Calculated properties

[DD-r2SCAN] cubic scandium oxide, F at the O position (F_O), in its lowest form at each charge (remark: not checked against measurements): lowest of the three principal elastic dipole components, charge +1, Fermi level pinned to the VBM (positive = lattice dilation) = 0.4 eV, elastic dipole P_mid (intermediate eigenvalue, positive for outward expansion of the crystal), charge +1, EF = VBM = 1.6 eV, highest elastic dipole principal value for the defect with charge +1, Fermi level at the top of the valence band (expansion positive) = 1.8 eV
[HSE06] 4H-SiC (P63mc), P on C's site next to P on Si's site, in its lowest form at each charge (remark: not checked against measurements): P_min (q = 0), lowest principal value of the elastic dipole tensor Pij (P > 0 for expansion) = 13.3 eV, intermediate principal elastic dipole component, charge 0 (sign convention: positive = expansive) = 14.4 eV, maximum eigenvalue of the elastic dipole tensor Pij for q = 0 (positive = expansive) = 19.8 eV
[r2SCAN] monoclinic HfO2 (P21/c), F on O's site next to a vacancy of Hf, in its lowest form at each charge (remark: not checked against measurements): lowest of the three principal elastic dipole components, charge -3, Fermi level pinned to the VBM (positive = lattice dilation) = 3.6 eV, elastic dipole P_mid (intermediate eigenvalue, positive for outward expansion of the crystal), charge -3, EF = VBM = 5.6 eV, highest elastic dipole principal value for the defect with charge -3, Fermi level at the top of the valence band (expansion positive) = 17.4 eV
[DD-r2SCAN] baddeleyite (zirconia), Pt at the Zr position (Pt_Zr), in its lowest form at each charge (remark: not checked against measurements): lowest of the three principal elastic dipole components, charge -2, Fermi level pinned to the VBM (positive = lattice dilation) = -1.2 eV, elastic dipole P_mid (intermediate eigenvalue, positive for outward expansion of the crystal), charge -2, EF = VBM = 9.1 eV, highest elastic dipole principal value for the defect with charge -2, Fermi level at the top of the valence band (expansion positive) = 13.1 eV